- Cl-terminated Si(100)-(2×1) (one Cl per dimer atom), etch step (*O)(*Si)(*SiCl)SiCl + Cl2(g) → (*O)(*Si)SiCl2 + *SiCl2 (Cl2 breaking the Si-Si dimer bond; O inserted in one of its back bonds), computational cell spanning 1.18 nm² in the surface plane: transition-state theory on HSE06-D3(BJ)//r2SCAN+rVV10 with a ωB97M-V cluster correction (remark: r2SCAN+rVV10 missed its lab check on barriers; a lower path may exist) log10 of the rate of crossing the barrier in s⁻¹ (from the gas at 1 Torr, per free site, 25 °C) -12.3, log10 of the rate of crossing the barrier in s⁻¹ (from the gas at 1 Torr, per free site, 250 °C) -5.9, log10 of the rate of crossing the barrier in s⁻¹ (from the gas at 1 Torr, per free site, 600 °C) -2.4, log10 of the rate constant of crossing the barrier in s⁻¹ (from the adsorbed state, 25 °C) -5.1, log10 of the rate constant of crossing the barrier in s⁻¹ (from the adsorbed state, 250 °C) 2.2